Within DFT-HSE06, ordered AlP0.5Sb0.5 (space group P3m1) (+1% biaxial strain in the (0001) plane) is found to have an average volume per atom of 25.0 Å³ per atom.